CdClO₂Sb (space group P2₁/m) by MACE-MPA-0 (machine-learned potential) (remark: without LO-TO splitting) → highest Γ-point phonon frequency 594 cm^-1
Hg₃S₆Se₂Zn₅ (space group P3m1), neutral missing mercury atom (V_Hg) (site 1 of 3), 48-atom supercell by DFT-HSE06 (remark: doubtful: the moment doesn't fit the electron count, so bands are partly filled on this k-mesh) → calculated maximum gap around the Fermi energy 0.643 eV, calculated energy separation between the highest filled and lowest empty states 0.000 eV, total spin moment per cell 0.998 μB, maximum spin magnetic moment on a single atom 0.129 μB
BiGa₂Ge (space group I-42d), (110) surface plane, slab thickness = 8.5 Å by DFT-PBEsol → surface energy γ 0.50 J/m^2
L12 Rh₃Ti, zirconium substitutional on titanium (Zr_Ti), doped with 12.5% zirconium by mBEEF → density of electronic states g(E) within roughly 0.4 eV on either side of the Fermi level 0.795 states/eV per atom
Cd2SnGeAs4 (space group I-42m), (100) surface, 11.8 Å film by DFT-HSE06 → calculated Eg (direct) 0.859 eV
Ba₃O₇Sr₄ (space group Immm), calcium substitutional on strontium (Ca_Sr) (site 2 of 2), 1 out of 8 by DFT-HSE06 → calculated maximum gap around the Fermi energy 3.824 eV, calculated energy separation between the highest filled and lowest empty states 3.824 eV
AlCoHf₃InZr₃ (space group P-6) by DFT-r2SCAN → reflectance R at λ = 589 nm 52.33 %, index of refraction at 589 nm 3.184, imaginary part of the refractive index at 589 nm 3.035, index of refraction at 193 nm 1.362, imaginary part of the refractive index at 193 nm 1.974
GaNb₆Pt (space group I4/mmm), (100) surface plane, slab thickness = 9.5 Å by DFT-r2SCAN → mean nearest-neighbour (NN) spacing 2.725 Å, extent of the slab's atomic coordinates along the surface normal 7.902 Å, minimum nearest-neighbour distance 2.663 Å